Computed values

crystal	space group	case	observed	functional	remark	result
Hg2SSe	Pmn2_1	-	-	GGA-PBEsol	doubtful	G_VRH 14.39 GPa; Hill-averaged Young's modulus 39.69 GPa; VRH Poisson's ratio 0.379; longitudinal sound speed in the polycrystalline material 3.076 km/s; transverse acoustic velocity vT in polycrystalline form 1.357 km/s; elastic Debye temperature θD 151.6 K
Ta2AgNaS6	C2/m	Hf_{Ta}, 1 out of 6	-	GGA-PBE	-	length of lattice vector a 14.44 Å; unit-cell edge length b 3.442 Å; c lattice constant 7.885 Å; ⟨dNN⟩ (dopant site, 8-fold coordination) 2.632 Å; volume change per atom 0.512 %
InGaSeTe	R3m	sheet, 1 layer	-	PBE+D3(BJ)	doubtful	electron affinity 4.45 eV
ZnSn5O6	Pm	-	-	SevenNet-l3i5+D3(BJ) (machine-learned potential)	-	mean atomic volume 17.5 Å³/atom
GaScN2	P3m1	(11-20)-oriented surface, 8.4 Å thick layer	-	GGA-PBEsol	-	surface energy per unit area 1.45 J/m^2
ZnPdSr2Si6	Cm	(010)-oriented surface, 4.4 Å thick layer	-	GGA-PBE	-	surface energy per unit area 0.73 J/m^2
WMo2O9	Cmmm	-	-	SevenNet-l3i5 (machine-learned potential)	-	bulk modulus B 149 GPa
Fe8CrMnB4Si2	I4/m	-	-	GGA-PBEsol	-	mean atomic volume 9.5 Å³/atom
SnSi5	P3m1	In substituting for Sn, 1 in 4	-	MACE-MPA-0 (machine-learned potential)	-	energy of substitution 0.37 eV
In2NAs	Pmn2_1	(100)-oriented surface, 5.8 Å thick layer	-	GGA-PBEsol	doubtful: it includes the strain energy of another functional's geometry	surface energy per unit area 0.67 J/m^2
MgAlSi4	P2/m	-	-	r²SCAN	-	mean atomic volume 18.2 Å³/atom
corundum-type In2O3	R-3c	(0001) surface, 4.9 Å film	In2O3 (Ia-3): ionisation energy 8.15 eV	r²SCAN+rVV10	-	ionization potential 5.71 eV
CdAgLi2	-	(110) surface slab, thickness t ≈ 9 Å	-	r²SCAN	-	work function φ 3.79 eV
Zn2HgMg2Te5	R3m	(11-20)-oriented surface, 9.0 Å thick layer	-	GGA-PBE	-	electron affinity 3.85 eV
Ge4SSe3	-	I_{S} in a sheet, 1 out of 4	-	GGA-PBEsol	-	work function φ 4.22 eV
HfSe2	P-3m1	Sb substituting for Se, under -3% of biaxial strain in the (0001) plane, 1 in 18	-	rev-vdW-DF2	doubtful: it includes the strain energy of another functional's geometry	energy of substitution 2.57 eV